First-principles data

- (100) twin grain boundary in monoclinic HfO2: HSE06 (remark: not checked against measurements) grain boundary energy 0.071 J/m²
- gaseous Bi(OMe)2, name: dimethoxobismuth: ωB97X-D3(BJ) Bi-O distance (center to ligand) 2.055 Å, O-Bi-O angle 96 degrees
- a-InGaZnO4 cooled at a rate of 270 × 10¹² K/s, O atom (neighbours Ga at 1.86 Å (which has 5 O), In at 2.16 Å (6 O), In at 2.22 Å (5 O); 2.62 Å from the defect) at interstitial H (charge -1; as H on metal; nearest metals Zn at 1.6 Å, In at 2.1 Å, Ga at 2.3 Å, Ga at 2.9 Å and Ga at 3.0 Å): r²SCAN (remark: such values missed their lab check; a learned potential made the glass; usually not the lowest form at this charge) quadrupole coupling C_Q of ¹⁷O 4.99 MHz, field-gradient asymmetry η 0.63
- amorphous In-Ga-Zn oxide (In:Ga:Zn = 1:1:4), O atom (bonded to 1 In and 3 Zn at 1.91 to 2.17 Å), defect-free, quenched sample 2: r²SCAN (remark: such values missed their lab check; a learned potential made the glass) quadrupole coupling C_Q of ¹⁷O -1.35 MHz, field-gradient asymmetry η 0.78
- (0001) face of beta-Si3N4 carrying 6.0 NH2 sites and 6.0 NH sites per nm², band of the bend of CH bonded to two C and Hf (mixed with the C-C stretch of CH bonded to two C and Hf; the highest in wavenumber of 5 such; 2 modes per cell) at the reacting site after the step N-H* + HfCp(NMe2)3 → N-Hf(C5H5)(NMe2)2* + HNMe2, slab model with a cell area of 1.5 nm²: PBEsol (remark: such values missed their lab check in r2SCAN+rVV10; the product may have lower forms) harmonic wavenumber (intensity-weighted mean) 1425 cm-1
- Mg1 O1, Na_i center, atoms exchanged with reservoirs of the pure elements: rev-vdW-DF2 with HSE06 band edges (remark: a lower state may be missing; not checked against measurements) formation energy with Fermi level in mid gap 6.57 eV, most stable charge with Fermi level in mid gap 1 e
- non-crystalline Al2O3 with 7.2 surface OH groups per square nanometer, tetrakis(dimethylamido)hafnium adsorbed on a full inhibitor layer of acetic acid (bound by AcOH + OH* → C2H3O2* + H2O; 5.4 per nm²), less one molecule per cell,, 1.11 nm² periodic slab model: optB88-vdW//r2SCAN+rVV10 (remark: not checked against measurements; one patch of a glass that a learned potential made; the reference layer relaxed to a lower form; the slab has a lower form) molecular adsorption energy (negative if bound) -1.21 eV
- bare Cu(111), ordered monolayer of the phosphonic acid C11H25O3P (R-PO(OH)2 → RPO3H* + ½ H2, R = undecyl), 3.64 molecules per nm², 1 per cell: rev-vdW-DF2 (remark: this kind of calculation missed its lab check; such tilts were far too large) tilt of the tails from the surface normal 53 degrees
- gas-phase dissociative electron attachment e⁻ + SiMeI2 → SiMeI + I⁻: r2SCAN-D4//ωB97X-D3(BJ) (remark: not checked against measurements) thermochemical threshold energy at 0 K -0.76 eV
- borophosphosilicate glass (Si28B6P4O75, B:P:Si = 3:2:14), reaction P=O + NH3 → P(NH2)-OH of one molecule with one P=O bond, lowest value found among bonds of this type: r2SCAN+rVV10 (remark: barely checked against measurements; the glass is a bond-switching model; probably about 0.2 eV too low, to judge by coupled cluster on molecules) transition-state energy (relative to the free gas and the empty glass) 0.92 eV
- gaseous IrI(CO), name: carbonyliodoiridium: PBE0-D3(BJ)//ωB97X-D3(BJ) (remark: not checked against measurements; a ground state's spin is unsure; probably a little low, as the bonds to iodine come out too short) vertical electron affinity 3.01 eV
- gaseous AuCl(CNMe)⁺, doublet, cation of: chloro(methyl isocyanide)gold: ωB97X-D3(BJ) Au-Cl distance 2.228 Å, Au-C distance (center to ligand) 2.001 Å, C-Au-Cl angle 180 degrees
- Kr–Tl pair (neutral atoms, isolated), lowest-lying state found, central collision (b = 0), energy in the centre-of-mass frame: scalar-relativistic LDA (remark: not checked against measurements) distance of closest approach (at 300 eV) 0.966 Å, distance of closest approach (at 1000 eV) 0.716 Å, distance of closest approach (at 3000 eV) 0.521 Å
- an antiparallel bilayer of PtS2 sliding from AbC AcB to AbC BaC stacking, at -2% biaxial strain, sites lettered from the bottom, anions in capitals: rev-vdW-DF2 (remark: not checked against measurements; sensitive to the choice of valence shells) interlayer binding energy 20.23 meV/Å², sliding barrier 22.27 meV per unit cell, sliding barrier per area 2.129 meV/Å², peak interlayer shear stress 541 MPa
- TiO2:Nd (rutile, 2 Nd_Ti + 1 V_O in 8 f.u.), lowest-energy configuration found, relaxed to zero stress, space group P1, ideal rutile axes with a ≤ b, single domain at 0 K and constant strain: r2SCAN+rVV10 with PBEsol's Born charges and ε∞ (remark: this method missed its lab check; the rutile cell is partly reconstructed; undoped rutile TiO2 comes out much too soft) permittivity between fields of ±1 MV/cm (along c) 23.7, polarization induced by 1 MV/cm (along c, in the stiffer sense) 1.99 μC/cm², energy density stored at 1 MV/cm (along c, in the stiffer sense) 0.99 J/cm³, polarization induced by 1 MV/cm (along c, in the softer sense) 2.03 μC/cm², energy density stored at 1 MV/cm (along c, in the softer sense) 1.02 J/cm³
- atomic S adsorbed on Si(100)-(2×1), with one Cl on each dimer atom, coverage 0.85 per nm²: r2SCAN+rVV10 (remark: a bond of the surface opens) deformation energy of the surface 1.81 eV, interaction energy of the deformed adsorbate and surface -6.02 eV, nonlocal dispersion term of the adsorption energy -0.22 eV, zero-point energy change on adsorption 0.05 eV, highest harmonic wavenumber of the adsorbate 537 cm-1
- gaseous TaCl2I, name: dichloroiodotantalum: PBE0-D3(BJ)//ωB97X-D3(BJ) (remark: the singlet is spin-contaminated, so the true gap may differ much; a ground state's spin is unsure) electronic energy of the singlet relative to the triplet 0.15 eV
- hexagonal Zr (space group P63/mmc, #194), Si_i center: r²SCAN magnetic moment of Si 0.0 μB, relaxation volume 20.3 Å³, shortest Si-Zr distance 2.51 Å
- reaction RhH(PF3)4(g) + 2 SiH3Cl(g) → RhSi(s) + 4 PF3(g) + SiCl2(g) + 7/2 H2(g): r2SCAN+rVV10//rev-vdW-DF2 (remark: this method missed its lab check, putting depositions too far uphill) electronic reaction energy 2.57 eV, reaction free energy with each gas at 1 bar (200 °C) -1.46 eV, reaction free energy with each gas at 1 bar (300 °C) -2.21 eV, reaction free energy with each gas at 1 bar (400 °C) -2.95 eV
- hydroxylated monoclinic ZrO2(-111) with 4.5 bridging OH nm⁻², HfCl4 adsorbed on a full inhibitor layer of bis(dimethylamino)dimethylsilane (bound by SiMe2(NMe2)2 + H* → SiC4H12N* + C2H7N; 2.3 per nm²), less one molecule per cell,, 1.33 nm² surface unit cell, gas-phase pressure of 10 Pa: transition-state theory on ωB97M-V//r2SCAN+rVV10 (remark: not checked against measurements; with estimated vibrations) log10 of the equilibrium fractional coverage by the intact molecule, ignoring reactions (250 °C) 0.0
- gas-phase ion-pair formation e⁻ + ZnCpCl → ZnCl⁻ + Cp⁺ + e⁻: r2SCAN-D4//ωB97X-D3(BJ) (remark: not checked against measurements) thermochemical threshold energy at 0 K 8.89 eV
- an O vacancy in amorphous In-Ga-Zn oxide (In:Ga:Zn = 1:1:2), mean over O sites bonded to 2 In + 1 Ga: r²SCAN (remark: a learned potential made the glass; not checked against measurements) energy relative to the average O site (charge +2) 0.19 eV
- aqueous cleavage of the Si-O bond of Si(CH3)-O at a corner of the cage Si4O6, whose other corners bear H (a cluster model of a low-k organosilicate) by OH⁻, 3 extra explicit H2O, [etchant] = 1 M, associative pathway: ωB97M-V/SMD//B3LYP-D4 (remark: this method missed its lab check) gas-phase electronic part of the Gibbs energy barrier at 25 °C -54.9 kJ/mol, continuum solvation part of the Gibbs energy barrier at 25 °C 40.8 kJ/mol, zero-point part of the Gibbs energy barrier at 25 °C 8.2 kJ/mol, thermal enthalpy part of the Gibbs energy barrier at 25 °C -1.9 kJ/mol, entropic (-TΔS) part of the Gibbs energy barrier at 25 °C 59.3 kJ/mol
- antipolar orthorhombic (Pbca) ZrO2 with La on 18.8% of the cation sites and compensating vacancies on 4.69% of the O sites, stress-free, one quasi-random Zr26La6O61 cell: r2SCAN+rVV10 effective coordination number of La 7.1, mean bond length of La 2.440 Å, effective coordination number of Zr 6.4, mean bond length of Zr 2.143 Å, effective coordination number of O 3.2, mean bond length of O 2.164 Å
- gas-phase reaction Hf(CH3)2Cp2 + SiF(OH)(OSiH3)2 → Hf(OSiF(OSiH3)2)(CH3)2Cp + CpH, second reactant: a molecular model of a silanol beside a fluoride; surface modeled: silica: transition-state theory with Eckart tunneling on PW6B95-D3(BJ)//ωB97X-D3(BJ) (remark: not checked against measurements; part of the path wasn't followed, so the barrier may be higher) log10 of the rate constant in cm³ molecule⁻¹ s⁻¹ (100 °C, high-pressure limit) -25.5, log10 of the rate constant in cm³ molecule⁻¹ s⁻¹ (200 °C, high-pressure limit) -23.8, log10 of the rate constant in cm³ molecule⁻¹ s⁻¹ (300 °C, high-pressure limit) -22.7, log10 of the rate constant in cm³ molecule⁻¹ s⁻¹ (400 °C, high-pressure limit) -21.8
- O vacancy near the amorphous SiO2/amorphous InGaZnO4 interface, 6.3 Å from interface 2 in a-InGaZnO4, coordinated by 2 In and 2 Zn, EF at the a-InGaZnO4 VBM, chemical potential referenced to O2 molecules: r²SCAN (remark: one site in one model; not converged with the cell's size; not checked against measurements) formation energy (charge 0) 3.93 eV
- Pca2_1 Hf0.5Zr0.5O2 (011) slab in vacuum (4 cation layers), polar c axis, layer-by-layer Hf/Zr ordering, coverage of 3 H2O on each face with 1 H⁺ relocated from the positive to the negative face, both per 37 Å²: r2SCAN+rVV10 (remark: not checked against measurements; sensitive to the arrangement of H) vacuum level at the polarization's positive face minus that at its negative face 0.84 eV, change in ionisation energy from the bare film (from the bulk band edge, mean of both faces) -0.06 eV
- Mo (space group Im-3m), interstitial F, in the lowest form on its migration path: PBEsol (remark: this method missed its lab check) lowest principal value of the elastic dipole (positive if it expands the crystal) 19.4 eV, middle principal value of the elastic dipole (positive if it expands the crystal) 19.4 eV, highest principal value of the elastic dipole (positive if it expands the crystal) 20.5 eV
- Al_Zr in an MIM capacitor (orthorhombic Hf0.5Zr0.5O2 insulator, TiN(111) electrodes), 2.8 Å from the electrode's outermost atomic layer at interface 1, bonded to 6 O, 6.3×10¹³ cm⁻²: PBEsol (remark: one site in one model; the oxide holds a little charge at the Fermi level; only its sign was checked against measurements) shift of the electron barrier (positive if the effective work function rises) 0.06 eV
- reaction AuI2(g) + e⁻ → AuI⁺(g) + I(g) + 2e⁻: r2SCAN-D4//ωB97X-D3(BJ) (remark: not checked against measurements) thermochemical threshold energy at 0 K 11.37 eV
- 4H-SiC, Ba_Si center, 2a site, CN = 4 (C), d_avg = 1.88 Å: DD-RSH-CAM zero phonon line (electron capture at charge 0) 1.72 eV, relaxation energy (electron capture at charge 0) 0.40 eV, mean phonon energy (electron capture at charge 0) 71 meV, lower bound on the Huang Rhys factor (electron capture at charge 0) 5.6, classical barrier to nonradiative capture (electron capture at charge 0) 1.07 eV, emission peak if radiative (electron capture at charge 0) 1.32 eV
- bond cleavage in SiIN(CH3)2* yielding N(CH3)2* and SiI* on a hexagonal MoSi2(10-11) surface terminated by Si atoms: rev-vdW-DF2 (remark: this method missed its lab check) activation barrier from the adsorbed reactant 0.56 eV